SrZnCl4 (I41/a) | r²SCAN and r²SCAN+rVV10 | highest longitudinal-optic (LO) polar mode frequency: 315 cm-1
monoclinic Na2MnP5O15 (P2_1/m) | r²SCAN+U and HSE06 | highest longitudinal-optic (LO) polar mode frequency: 1342 cm-1
monoclinic cesium ozonide (CsO3) (P2_1/c) | r²SCAN and HSE06 | highest longitudinal-optic (LO) polar mode frequency: 1081 cm-1
monoclinic Ca2(O2)F2 (C2/m) | r²SCAN | highest longitudinal-optic (LO) polar mode frequency: 506 cm-1
tetragonal zinc nitride fluoride (Zn2NF) (I-42d) | r²SCAN | highest longitudinal-optic (LO) polar mode frequency: 750 cm-1
monoclinic La2CoGeO6 (P2_1/c) | r²SCAN+U and HSE06 | highest longitudinal-optic (LO) polar mode frequency: 667 cm-1
Li3Fe2(PO4)3 (R-3) | r²SCAN+U and HSE06 | highest longitudinal-optic (LO) polar mode frequency: 1277 cm-1
trigonal CsCu3O2 (P-3m1) | r²SCAN | highest longitudinal-optic (LO) polar mode frequency: 640 cm-1